Formula  Space group  Method  Result
Sr2(CN2)Cl2  C2/m  r²SCAN  magnitude of the Cl quadrupole coupling constant 1.72 MHz; maximum chlorine nuclear quadrupole resonance (NQR) frequency 0.869 MHz
Zr2PdCu  P4/mmm  r²SCAN  magnitude of the Pd quadrupole coupling constant 79.8 MHz; maximum palladium nuclear quadrupole resonance (NQR) frequency 23.9 MHz; EFG V$_{zz}$ (Cu) -1.36 ×10²¹ V/m²; η of the EFG at Cu 0.00; magnitude of the Cu quadrupole coupling constant 7.23 MHz; maximum copper nuclear quadrupole resonance (NQR) frequency 3.62 MHz
VW$_{2}$MnB$_{4}$  Pmm2  r²SCAN  magnitude of the Mn quadrupole coupling constant 10.0 MHz; maximum manganese nuclear quadrupole resonance (NQR) frequency 2.71 MHz
ZrNi$_{4}$Ge$_{2}$  P4$_{2}$/mnm  r²SCAN  magnitude of the Ni quadrupole coupling constant 2.26 MHz; maximum nickel nuclear quadrupole resonance (NQR) frequency 1.14 MHz; EFG V$_{zz}$ (Ge) -3.09 ×10²¹ V/m²; η of the EFG at Ge 0.43; magnitude of the Ge quadrupole coupling constant 14.7 MHz; maximum germanium nuclear quadrupole resonance (NQR) frequency 2.40 MHz
Nb$_{2}$NiOsSn$_{2}$  I-42d  r²SCAN  magnitude of the Ni quadrupole coupling constant 2.90 MHz; maximum nickel nuclear quadrupole resonance (NQR) frequency 1.45 MHz; EFG V$_{zz}$ (Sn) 2.05 ×10²¹ V/m²; η of the EFG at Sn 0.85
AgPbMgCl$_{5}$  C2/c  r2SCAN+rVV10  magnitude of the Mg quadrupole coupling constant 7.99 MHz; maximum magnesium nuclear quadrupole resonance (NQR) frequency 2.15 MHz
MgAg$_{6}$In  P4/mmm  r²SCAN  magnitude of the In quadrupole coupling constant 47.8 MHz; maximum indium nuclear quadrupole resonance (NQR) frequency 7.97 MHz
Cu$_{2}$GeTe$_{2}$Se  Imm2  r2SCAN+rVV10  magnitude of the Ge quadrupole coupling constant 30.7 MHz; maximum germanium nuclear quadrupole resonance (NQR) frequency 4.75 MHz; EFG V$_{zz}$ (Te) 43.6 ×10²¹ V/m²; η of the EFG at Te 0.03; EFG V$_{zz}$ (Se) 27.5 ×10²¹ V/m²; η of the EFG at Se 0.74
SrLaScO$_{4}$  I4mm  r²SCAN  magnitude of the La quadrupole coupling constant 81.6 MHz; maximum lanthanum nuclear quadrupole resonance (NQR) frequency 17.5 MHz; EFG V$_{zz}$ (Sc) 4.45 ×10²¹ V/m²; η of the EFG at Sc 0.00; magnitude of the Sc quadrupole coupling constant 23.7 MHz; maximum scandium nuclear quadrupole resonance (NQR) frequency 5.08 MHz
Ba$_{2}$MgIn$_{7}$  P-4m2  r²SCAN  magnitude of the Mg quadrupole coupling constant 5.96 MHz; maximum magnesium nuclear quadrupole resonance (NQR) frequency 1.79 MHz
BaGdFe$_{2}$O$_{5}$  Pmma  r2SCAN+U  magnitude of the Gd quadrupole coupling constant 120 MHz; maximum gadolinium nuclear quadrupole resonance (NQR) frequency 62.1 MHz
BaLaAu$_{2}$Zn$_{2}$  P-3m1  r²SCAN  magnitude of the La quadrupole coupling constant 5.73 MHz; maximum lanthanum nuclear quadrupole resonance (NQR) frequency 1.23 MHz; EFG V$_{zz}$ (Zn) 8.97 ×10²¹ V/m²; η of the EFG at Zn 0.00; magnitude of the Zn quadrupole coupling constant 26.5 MHz; maximum zinc nuclear quadrupole resonance (NQR) frequency 7.94 MHz
Ba$_{2}$CuZn$_{6}$Al  R-3m  r²SCAN  magnitude of the Cu quadrupole coupling constant 5.13 MHz; maximum copper nuclear quadrupole resonance (NQR) frequency 2.56 MHz; EFG V$_{zz}$ (Zn) -5.24 ×10²¹ V/m²; η of the EFG at Zn 0.10; magnitude of the Zn quadrupole coupling constant 15.5 MHz; maximum zinc nuclear quadrupole resonance (NQR) frequency 4.63 MHz
SrRuSn$_{2}$  P2$_{1}$/m  r²SCAN  magnitude of the Ru quadrupole coupling constant 32.8 MHz; maximum ruthenium nuclear quadrupole resonance (NQR) frequency 9.32 MHz
Ba3CuGa2  C2/c  r²SCAN  magnitude of the Ga quadrupole coupling constant 28.3 MHz; maximum gallium nuclear quadrupole resonance (NQR) frequency 14.7 MHz
AsBa3Br2  Immm  r2SCAN+rVV10  magnitude of the Br quadrupole coupling constant 8.12 MHz; maximum bromine nuclear quadrupole resonance (NQR) frequency 4.12 MHz
BiCuS$_{2}$  Pm  r²SCAN  magnitude of the Cu quadrupole coupling constant 12.0 MHz; maximum copper nuclear quadrupole resonance (NQR) frequency 6.89 MHz
K2HBr  Pnma  r2SCAN+rVV10  magnitude of the Br quadrupole coupling constant 4.19 MHz; maximum bromine nuclear quadrupole resonance (NQR) frequency 2.29 MHz
La2MnIr2  Immm  r²SCAN  magnitude of the Mn quadrupole coupling constant 72.2 MHz; maximum manganese nuclear quadrupole resonance (NQR) frequency 20.2 MHz
NbCrPt$_{2}$  P4/mmm  r²SCAN  magnitude of the Cr quadrupole coupling constant 3.53 MHz; maximum chromium nuclear quadrupole resonance (NQR) frequency 1.76 MHz
(C6H10N2)(ClO4)2  P-1  r2SCAN+rVV10  magnitude of the Cl quadrupole coupling constant 0.697 MHz; maximum chlorine nuclear quadrupole resonance (NQR) frequency 0.361 MHz
ThCl4  I41/a  r2SCAN+rVV10  magnitude of the Cl quadrupole coupling constant 11.1 MHz; maximum chlorine nuclear quadrupole resonance (NQR) frequency 6.34 MHz
CsXeF$_{7}$  P2$_{1}$3  r²SCAN  magnitude of the Xe quadrupole coupling constant 8.94 MHz; maximum xenon nuclear quadrupole resonance (NQR) frequency 4.47 MHz
TaVCr  Imma  r²SCAN  magnitude of the V quadrupole coupling constant 0.771 MHz; maximum vanadium nuclear quadrupole resonance (NQR) frequency 0.163 MHz; EFG V$_{zz}$ (Cr) -0.44 ×10²¹ V/m²; η of the EFG at Cr 1; magnitude of the Cr quadrupole coupling constant 1.61 MHz; maximum chromium nuclear quadrupole resonance (NQR) frequency 0.928 MHz